crystal & symmetry & method & remark & energy relative to the composition-weighted average of Zr$_{3}$GeO$_{8}$ and Sn$_{3}$GeO$_{8}$ in their I$\bar{4}$2m forms [meV/atom] \\
\hline
Zr$_{2}$SnGeO$_{8}$ & #121 & rigid-ion Morse (force field) & doubtful: the cell and its end members may not have kept one structure & 24.05 \\
ZrSn2GeO8 & I-4 & rigid-ion Morse (force field) & doubtful: the cell and its end members may not have kept one structure & 8.261 \\